DFT results

| Formula | Space group | System | Theory | Remark | Result |
|---|---|---|---|---|---|
| Zr2S2SeTe | - | sheet | DFT (PBEsol) | - | calculated Eg 0.00 eV |
| trigonal AlInAsSb | P3m1, No. 156 | - | MACE-MPA-0 (machine-learned potential) | - | formation energy -0.23 eV atom⁻¹ |
| tetragonal In2Ni | I4/mcm, No. 140 | - | DFT (PBEsol) | doubtful | near-Fermi-level density of states (DOS, window half-width ≈ 0.2 eV) 0.466 states/eV per atom |
| tetragonal VInSr2O6 | P4/mmm, No. 123 | - | PET-OMAD-S (machine-learned potential) | - | bulk elastic modulus 149 GPa |
| rhombohedral YInN2 | R3m, No. 160 | - | PET-MAD-S 1.6+D3(BJ) (machine-learned potential) | - | lowest ω_opt(Γ) (< 0 if imaginary) 82.29 cm⁻¹ |
| K2MoO4 | Fd-3m | - | HSE06@PBE | - | calculated Eg (direct) 6.483 eV |
| ScAlN2 | R-3m | - | HSE06 hybrid DFT | - | calculated Eg (direct) 3.945 eV |
| hexagonal Ni2In | P63/mmc | - | r2SCAN meta-GGA | doubtful: it includes the strain energy of another functional's geometry | formation energy -0.02 eV atom⁻¹ |
| Cd4SSe3 | Cm | - | Stillinger-Weber (force field) | - | volume 26.9 Å3/atom |
| RuCoAl | I4mm | - | PET-OMat-S (machine-learned potential) | - | formation energy -0.26 eV atom⁻¹ |
| cubic HgLiP | F-43m, No. 216 | +3% (111) biaxial strain, out-of-plane dimension fixed | DFT-LDA | without LO-TO splitting | highest phonon wavenumber at q = 0 (without LO–TO splitting) 254 cm⁻¹ |
| MgY2NiCd | Cmmm | on the lattice of MgY2NiCu | DFT-LDA | - | near-Fermi-level density of states (DOS, window half-width ≈ 0.2 eV) 0.885 states/eV per atom |
| cubic HGaO2 | P2_13, No. 198 | - | r2SCAN meta-GGA | - | ΔE relative to Pmn21 102.0 meV per atom |
| trigonal AlGa5N6 | P31m, No. 157 | - | DFT-LDA | - | calculated Eg 2.05 eV |
| orthorhombic TaPbGe2 | Pmm2, No. 25 | - | AM05 | - | average Fermi velocity 3.384 10⁵ m/s |
| monoclinic Y2GeHfO7 | Cm, No. 8 | - | DFT (PBE) | - | Debye characteristic temperature from elastic data 371.6 K |